We ran GGA-PBEsol on manganese at the silver position (Mn_Ag) (site 2 of 4) in Ag4Ge2HgS7 in Cc (site fraction 1/8) (remark: doubtful: the moment doesn't fit the electron count, so bands are partly filled on this k-mesh) and found that its net μ_spin per cell is 4.111 μB and its maximum spin magnetic moment on a single atom is 3.789 μB.
We ran r2SCAN0 on a neutral Al vacancy (site 4 of 5) in Al5PAs2Sb2 in R3m (70-atom cell) (remark: doubtful) and found that its net μ_spin per cell is 3 μB.